Calculated properties

DFT (LDA) run on In2Ge2O7 in Fd-3m, Re substituting for Ge, 1 in 8 (remark: doubtful: the moment doesn't fit the electron count, so bands are partly filled on this k-mesh) finished: total magnetic moment per cell = 2.889 Bohr magnetons, largest atomic spin magnetic moment = 1.867 Bohr magnetons
PBEsol+SOC run on SnRbCsI6 in F-43m, iron replacing tin (Fe_Sn), 1 out of 4 (remark: doubtful) finished: total magnetic moment per cell = 4.054 Bohr magnetons
mBEEF run on SnZrS3Se in P3m1, lanthanum replacing zirconium (La_Zr) (site 2 of 2), 1 out of 6 (remark: doubtful) finished: total magnetic moment per cell = 0.375 Bohr magnetons, largest atomic spin magnetic moment = 0.081 Bohr magnetons
mTASK run on MnMg5S6 in C2/m, selenium replacing sulfur (Se_S) (site 1 of 2), dopant: Se, 16.7% finished: total magnetic moment per cell = 5.001 Bohr magnetons, largest atomic spin magnetic moment = 4.622 Bohr magnetons